At the DFT (r2SCAN) level, a neutral Y-on-Pb antisite in YAuPb [F-43m] (24-atom cell) shows a mean outward relaxation of the nearest neighbours around the defect of -0.128 Å and a max. displacement of host atoms of 0.128 Å.
At the DFT-PBEsol level, a neutral Ta-on-Li antisite (site 2 of 2) in Li2TaNbO6 [R3] (40-atom cell) shows a mean outward relaxation of the nearest neighbours around the defect of -0.025 Å and a max. displacement of host atoms of 0.178 Å.
According to DFT-PBE, a neutral missing F atom (v_{F}) (3-fold site) in LiCoF4 [P21/c] (simulation box of 36 atoms) (remark: not the ground state) has a mean outward relaxation of the nearest neighbours around the defect of 0.173 Å and a max. displacement of host atoms of 0.514 Å.
According to DFT (r2SCAN), a neutral Se-on-Te antisite (Se_{Te}) (6-fold site) in ordered Sb2Se1.5Te1.5 [P-1] (simulation box of 30 atoms) has a mean outward relaxation of the nearest neighbours around the defect of -0.085 Å and a max. displacement of host atoms of 0.156 Å.
At the DFT-PBE level, a neutral Sn-on-Hf antisite (Sn_{Hf}) in HfSnO4 [Cmmm] (simulation box of 24 atoms) shows a mean outward relaxation of the nearest neighbours around the defect of 0.001 Å and a max. displacement of host atoms of 0.012 Å.
At the DFT (r2SCAN) level, a neutral missing Ge atom (v_{Ge}) (next to 1 Ge and 3 Sn) in SnGeSi [P3m1] (simulation box of 24 atoms) shows a mean outward relaxation of the nearest neighbours around the defect of -0.203 Å and a max. displacement of host atoms of 0.215 Å.
According to DFT (r2SCAN), a neutral missing N atom (v_{N}) (site 4 of 8) in ordered Sn0.5Ge1.5SiN4 [Pm] (simulation box of 28 atoms) has a mean outward relaxation of the nearest neighbours around the defect of -0.090 Å and a max. displacement of host atoms of 0.384 Å.
According to DFT (r2SCAN), a neutral missing Si atom (v_{Si}) (next to 4 Ge) in GeSiCSn [Pm] (simulation box of 24 atoms) has a mean outward relaxation of the nearest neighbours around the defect of -0.498 Å and a max. displacement of host atoms of 1.624 Å.
According to DFT (r2SCAN), a neutral S vacancy (next to 4 Cd) in Cd2Zn2S3Se [P3m1] (32-atom cell) has a mean outward relaxation of the nearest neighbours around the defect of -0.369 Å and a max. displacement of host atoms of 0.459 Å.
At the DFT-PBEsol level, a neutral P vacancy in InAlP2 [P-4m2] (32-atom cell) shows a mean outward relaxation of the nearest neighbours around the defect of -0.202 Å and a max. displacement of host atoms of 0.484 Å.
According to PBE+D3(BJ), a neutral missing Br atom (v_{Br}) in alpha-HfNBr (simulation box of 24 atoms) has a mean outward relaxation of the nearest neighbours around the defect of 0.022 Å and a max. displacement of host atoms of 0.107 Å.
At the DFT-PBEsol level, a neutral missing Si atom (v_{Si}) in β-Si3N4 [P63/m] (simulation box of 28 atoms) shows a mean outward relaxation of the nearest neighbours around the defect of 0.108 Å and a max. displacement of host atoms of 0.162 Å.